DFT results

S on the W site at the (114)[1-10] symmetric tilt grain boundary in C11b WSi2, A = 0.82 nm² per solute / RPBE (remark: not checked against measurements; the solute relaxes over 1 Å off that site) / segregation energy from a substitutional site in bulk WSi2 (negative if bound) (most stable site) -2.00 eV